Computed values

| formula | symmetry | method | formation energy [eV/atom] |
|---|---|---|---|
| CsH6IrPb | P3m1 | r²SCAN | -0.21 |